DFT results

bare (111)-oriented aluminum surface, surface Al atom (bonded to 7 Al, and to C of the adsorbate; 0.3 Å above the adsorbate-free surface's top heavy atom) beside the adsorbed product of the step RuCp2 → Ru(C5H5)* + C5H5*, coverage 0.91 × 10¹⁴ cm⁻²
functional: RPBE ΔSCF on r²SCAN+rVV10 geometries
remark: its lab check passed, but had no case like this; the product may have lower forms
core-level Al 2p3/2 binding energy (from the Fermi level, calibrated to one measured line): 73.01 eV
core-level Al 2p3/2 binding-energy shift (relative to the substrate's own line): 0.37 eV

bare amorphous Al₂O₃ substrate, surface Al atom (bonded to 5 O; 3.0 Å below the adsorbate-free surface's top heavy atom) beside reacted ZnEt2 (split into C2H5Zn (on O) and C2H5 (on Al)), coverage 0.90 × 10¹⁴ cm⁻²
functional: PBEsol ΔSCF on r²SCAN+rVV10 geometries
remark: its lab check passed, but had no case like this; one small patch, and a learned potential made the glass; its calibration, in a metal, may not carry over; other products may be lower
core-level Al 2p3/2 binding energy (from the vacuum level of the adsorbate-free surface, calibrated to one measured line): 79.77 eV